First-principles data

TiFeP (Pnma, no. 62) by DFT (r2SCAN) (remark: metallic, and in good metals electrons carry most of the heat) → B/G 1.51, longitudinal sound velocity 7.30 km s⁻¹, shear sound velocity 4.33 km s⁻¹, average sound velocity 4.80 km s⁻¹, characteristic Debye temperature Θ 614 K, minimum lattice thermal conductivity 1.6 W/mK
Cu3InTiS4 (P21/m, no. 11) by DFT (r2SCAN) → me* (DOS) 3.0 m0, 300 K effective density of conduction-band states NC 1.3e+20 per cm³, energy separation between the two lowest conduction bands 0.01 eV, effective mass of holes 1.3 m0, effective hole mass for density of states calculations 2.5 m0, Nv at 300 K 9.8e+19 per cm³
Y2CoNiGe4 (Amm2, no. 38) by DFT (r2SCAN) → abs. cross section per particle volume (small sphere in water, 400–700 nm) 15 μm²/μm³, abs. cross section per particle volume (small sphere in water, 700–1350 nm) 7.7 μm²/μm³
Ag2BiAlS4 (Pmn21) by DFT (r2SCAN) → atomic volume 23.9 Å³/atom
Sc4C7 (P21/c, no. 14) by DFT (r2SCAN) → C–C nearest-neighbor distance 1.31 Å, nearest-neighbour Sc–C distance 2.23 Å
CsTi3O(PO4)(P2O7)2 (Cm) by DFT (r2SCAN) → C11 135 GPa, C12 61.0 GPa, C13 62.2 GPa, C22 176 GPa, C23 56.5 GPa, C33 219 GPa
Ta2Nb5 (C2/m) by DFT (r2SCAN) → C44 37.3 GPa, C55 38.6 GPa, C66 57.1 GPa, C15 -5.3 GPa, C25 -8.4 GPa, C35 14.2 GPa
iron tetraphosphide (FeP4) (P21/c, no. 14) by DFT (r2SCAN) → P–P nearest-neighbor distance 2.17 Å, nearest-neighbour Fe–P distance 2.27 Å